Computed values

With DFT (PBEsol), we obtain for In2AlGa2As4Sb in Cm a volume of 26.0 A^3/atom.
Calculations on a slab model of the (100) surface of ordered MoSi0.5Ge0.5 (≈10 Å thick, Mo → Nb substitution at the outermost Mo sites) with DFT (r2SCAN) yield an electron work function of 3.86 eV.
Experiment gives SnS (Pnma) an electron affinity of 3.65 eV (single crystal, 300 K, XPS and IPES). Calculations on orthorhombic SnS(010) surface in Pnma (6.0 Å thick) with DFT (PBE) yield a CBM depth below vacuum of 4.27 eV.
With PET-OMat-S (machine-learned potential), we obtain for AuCrO2(11-20) surface in R-3m (4.6 Å thick) a surface energy σ of 1.32 J/m².
Calculations on Mg2Zn5CdO8 in P1 with MACE-MPA-0 (machine-learned potential) yield a volume of 12.8 A^3/atom.
With HSEsol, we obtain for Cd substituting for In in wurtzite InN in P63mc (1 in 18) (remark: doubtful) a total spin magnetic moment of the cell of 3 μB.
Calculations on a 2D sheet of Mg3ICl5 in P31m (1 layer thick) with r2SCAN+D3(BJ) yield an enthalpy of formation of -2.02 eV per atom.
With DFT (PBE), we obtain for the neutral B interstitial (B_i) in Nb2CO in P-6m2 (periodic cell with 36 atoms) a DOS within ~0.4 eV of EF of 0.249 states/eV per atom.
With DFT (PBE), we obtain for a 2D sheet of Sn3Te4Se2 (remark: doubtful: the cell and its end members may not have kept one structure) a mixing energy relative to isostructural SnTe2 and SnSe2 sheets of 5.693 meV per atom.
With DFT (PBEsol), we obtain for a neutral missing O atom (VO) (site 4 of 5) in In2GeSiO7 in Cm (33 atoms per supercell, pure elements as reference) a formation energy of 5.20 eV.
With rSCAN, we obtain for Ta2Nb3Mo in P-3m1 a DOS within ~0.4 eV of EF of 1.038 states/eV per atom.
Calculations on B incorporated on the Ge sublattice (BGe) in BaGeF6 in R-3m (+1.6% biaxial strain in the (0001) plane, 1/4 doping) with DFT (PBE) yield a total spin magnetic moment of the cell of 1 μB and a largest local magnetic moment (spin contribution) of 0.283 μB.